At the r²SCAN with independent particles and HSE06's gap level, Mo$_{2}$O$_{5}$Cl$_{2}$ [#36] shows a Abbe number of 11.5, a spread of the onset of absorption between polarisations of 0.21 eV, an electronic permittivity by independent particles of 4.82, a limiting solar efficiency of a film 500 nm thick of 1.9 % and an absorption coefficient at 589 nm of 0.00 per μm.